Calculated properties

Compound; Theory; Remark; Electron Schottky barrier [eV]; Hole Schottky barrier [eV]
Ta2C on AlGaN2(000-1); r²SCAN with HSE06 band edges; this method failed its lab check; 1.57; 2.61
Zr5Si3/Si(111) metal-semiconductor junction, with Se segregated at the interface; r²SCAN with HSE06 band edges; this method failed its lab check; 0.45; 0.67